Calculations on NaBi3O2(PO4)2 in P1 with r2SCAN yield an electron effective mass for density of states calculations of 1.4 m_0, an effective density of states in the conduction band at 300 K of 4.1e+19 cm⁻³, a gap to the next-higher conduction band of 0.46 eV, a hole mass of 3.1 m_0, a DOS effective mass m*_DOS (holes) of 6.4 m_0 and a valence-band effective DOS at 300 K of 4e+20 cm⁻³. Calculations on monoclinic BaCa2MgCl8 in P2/m with r²SCAN+rVV10 yield an electron effective mass for density of states calculations of 0.58 m_0, an effective density of states in the conduction band at 300 K of 1.1e+19 cm⁻³, a gap to the next-higher conduction band of 0.41 eV, a hole mass of 6.2 m_0, a DOS effective mass m*_DOS (holes) of 9.1 m_0 and a valence-band effective DOS at 300 K of 6.9e+20 cm⁻³. With r2SCAN, we obtain for NaIn(PO4)F in C2/c an electron effective mass for density of states calculations of 0.50 m_0, an effective density of states in the conduction band at 300 K of 9e+18 cm⁻³, a gap to the next-higher conduction band of 2.36 eV, a hole mass of 4.6 m_0, a DOS effective mass m*_DOS (holes) of 7.9 m_0 and a valence-band effective DOS at 300 K of 5.6e+20 cm⁻³. Calculations on Ca6N3H2I in P-3m1 with r2SCAN yield an electron effective mass for density of states calculations of 2.1 m_0, an effective density of states in the conduction band at 300 K of 7.8e+19 cm⁻³, a gap to the next-higher conduction band of 0.18 eV, a hole mass of 1.4 m_0, a DOS effective mass m*_DOS (holes) of 2.5 m_0 and a valence-band effective DOS at 300 K of 9.9e+19 cm⁻³. With r2SCAN, we obtain for monoclinic CsPt(HF2)F4 in C2 an electron effective mass for density of states calculations of 9.2 m_0, an effective density of states in the conduction band at 300 K of 7e+20 cm⁻³, a gap to the next-higher conduction band of 0.47 eV, a hole mass of 17 m_0, a DOS effective mass m*_DOS (holes) of 19 m_0 and a valence-band effective DOS at 300 K of 2.1e+21 cm⁻³. With r2SCAN, we obtain for trigonal HgZrTeO6 in P-31c an electron effective mass for density of states calculations of 0.36 m_0, an effective density of states in the conduction band at 300 K of 5.4e+18 cm⁻³, a gap to the next-higher conduction band of 1.18 eV, a hole mass of 1.3 m_0, a DOS effective mass m*_DOS (holes) of 2.9 m_0 and a valence-band effective DOS at 300 K of 1.3e+20 cm⁻³. With r²SCAN+rVV10, we obtain for orthorhombic Cs2LiAs in Cmcm an electron effective mass for density of states calculations of 0.23 m_0, an effective density of states in the conduction band at 300 K of 2.8e+18 cm⁻³, a gap to the next-higher conduction band of 0.30 eV, a hole mass of 3.1 m_0, a DOS effective mass m*_DOS (holes) of 4.0 m_0 and a valence-band effective DOS at 300 K of 2e+20 cm⁻³. Calculations on rhombohedral ordered Cs0.5Rb0.375K0.125H in R-3m with r²SCAN+rVV10 yield an electron effective mass for density of states calculations of 0.55 m_0, an effective density of states in the conduction band at 300 K of 1e+19 cm⁻³, a gap to the next-higher conduction band of 0.06 eV, a hole mass of 0.98 m_0, a DOS effective mass m*_DOS (holes) of 0.97 m_0 and a valence-band effective DOS at 300 K of 2.4e+19 cm⁻³.